Formula; Case; Functional; Remark; O 1s binding energy shift without final-state effects, relative to the O average in the defect-free film [eV]; Defect-induced initial-state shift in the O 1s binding energy of the same atom [eV]
a-InGaZnO (In:Ga:Zn = 2:1:2); "O atom (bonded to 2 In, 1 Ga and 1 Zn; 3.31 Å from the defect) at an O vacancy holding one H (charge +1; as H on metal; the missing O was bonded to 2 In and 2 Zn; nearest metals In at 2.1 Å, In at 2.3 Å, Zn at 2.5 Å, Zn at 3.1 Å and In at 3.7 Å)"; r²SCAN; "not checked against measurements; a learned potential made the glass; without the cell's charged background, about 0.2 eV higher per unit of positive charge; with the core hole its sign may differ"; 0.07; -0.17
InGaZnO₄ (amorphous, low density, 5.53 g/cm³); "O atom (bonded to 1 In and 3 Zn; 3.54 Å from the defect) at interstitial H (charge +1; as a hydroxyl; nearest metals In at 2.6 Å, In at 2.7 Å, Zn at 2.8 Å, Zn at 3.0 Å and In at 3.1 Å)"; r²SCAN; "not checked against measurements; a learned potential made the glass; without the cell's charged background, about 0.2 eV higher per unit of positive charge; with the core hole its sign may differ"; 0.08; 0.05
amorphous In-Ga-Zn oxide (In:Ga:Zn = 2:1:1); "O atom (bonded to 1 In, 1 Ga and 1 Zn; 3.54 Å from the defect) at interstitial H (charge +1; as a hydroxyl; nearest metals Zn at 2.4 Å, Ga at 2.5 Å, In at 2.6 Å, In at 2.7 Å and In at 2.7 Å)"; r²SCAN; "not checked against measurements; a learned potential made the glass; without the cell's charged background, about 0.2 eV higher per unit of positive charge; with the core hole its sign may differ"; -0.05; 0.29
amorphous In-Ga-Zn oxide (In:Ga:Zn = 1:1:2); "O atom (bonded to 1 In and 2 Zn; 2.59 Å from the defect) at interstitial H (charge -1; as H on metal; nearest metals Zn at 1.7 Å, Zn at 1.9 Å, In at 2.2 Å, Zn at 2.7 Å and Ga at 3.5 Å)"; r²SCAN; "not checked against measurements; a learned potential made the glass; usually not the lowest form at this charge; without the cell's charged background, about 0.2 eV higher per unit of positive charge; with the core hole its sign may differ"; -0.89; -0.42